With PBEsol, we obtain for W4NbMo5 (space group P4/mmm) (remark: doubtful) a density of states within about 0.2 eV of the Fermi level of 0.610 states/eV per atom.

Calculations on LaAlO (space group P4/nmm) (+1% biaxial strain in the (001) plane) with OFR2 yield a density of states within about 0.2 eV of the Fermi level of 0.535 states/eV per atom, an energy relative to the unstrained cell of 0.895 meV/atom and a mean in-plane stress, positive in tension of 1.110 GPa.

With OFR2, we obtain for 6R-TaS2 a density of states within about 0.2 eV of the Fermi level of 0.594 states/eV per atom.

With PBEsol+SOC, we obtain for cubic Laves phase LaAl2 (space group Fd-3m) a density of states within about 0.2 eV of the Fermi level of 0.639 states/eV per atom.

Calculations on HgPbZn2Te4 (space group C2/m) with LDA yield a density of states within about 0.2 eV of the Fermi level of 0.336 states/eV per atom.

With r2SCAN, we obtain for CoRu3Cu4 (space group P4mm) a density of states within about 0.2 eV of the Fermi level of 0.762 states/eV per atom.

With SCAN, we obtain for TaAsS (space group P4/nmm) a density of states within about 0.2 eV of the Fermi level of 0.656 states/eV per atom.

Calculations on Ba2In (space group P-62m) with LDA (VWN) (remark: doubtful) yield a density of states within about 0.2 eV of the Fermi level of 1.283 states/eV per atom.